First-principles data

## the gas-phase dissociative electron attachment e⁻ + Zr(CF3)(OMe)3 → Zr(OMe)3⁻ + CF3
ωB97M-V//ωB97X-D3(BJ) results
remark: not checked against measurements
minimum energy thermochemically required for the reaction at 0 K: 3.08 eV